W3Te2Se4 in P-6m2 was studied in r²SCAN with spin–orbit coupling (remark: The undoped crystal's own electrons and holes change the coefficient by 10 μV/K or more up to 10¹⁸ per cm³ at 600 K and up to 10¹⁹ at 900 K, and the second set's often at heavier doping and lower temperature too. Those values, of which some even have their sign reversed, hang on the gap, and on giving electrons and holes the same relaxation time. r2SCAN usually makes a gap too narrow. HSE06 gives these bands a gap of 0.77 eV), where its intrinsic Seebeck coefficient at 300 K equals -234 μV K⁻¹, its intrinsic Seebeck coefficient at 600 K equals -215 μV K⁻¹ and its intrinsic Seebeck coefficient at 900 K equals -217 μV K⁻¹.